First-principles data

When the etch step (*Si)SiI3 + H2O(g) → *SiH + SiI3(OH)(g) (H2O breaking the last Si-Si back bond) on Si(111), with one H on each top Si atom (1.15 nm² cell) is calculated with RPBE//r²SCAN+rVV10 (remark: r2SCAN+rVV10 missed its lab check on barriers; a lower path may exist), the Ea (from the adsorbed state) is 1.73 eV, the transition-state energy minus the sum of the isolated reactant energies is 1.77 eV, the reverse activation barrier with respect to the adsorbed final state is 2.76 eV and the overall activation barrier including desorption (largest uphill energy difference from any state to a later one) is 1.77 eV.
We ran RPBE//r²SCAN+rVV10 on the etch step (*O)3SiF + MeOH(g) → (*O)2SiF(OCH3) + *OH (MeOH breaking the Si-O back bond) on α-cristobalite SiO2(101) with 4.9 single silanols per nm² (1.63 nm² cell) (remark: r2SCAN+rVV10 missed its lab check on barriers; a higher saddle may lie on the way) and found that its Ea (from the adsorbed state) is 1.93 eV, its transition-state energy minus the sum of the isolated reactant energies is 1.59 eV and its Ea,rev is 0.28 eV.
When the reaction F* + H* → HF(g) (recombinative desorption) at two bonded surface atoms (Ge-F and Ge-H) on otherwise H-terminated Si(110) (1.25 nm² cell) is calculated with rev-vdW-DF2//r²SCAN+rVV10 (remark: r2SCAN+rVV10 missed its lab check on barriers), the E_act is 1.92 eV and the Eb,rev referenced to the adsorbed products is 0.54 eV.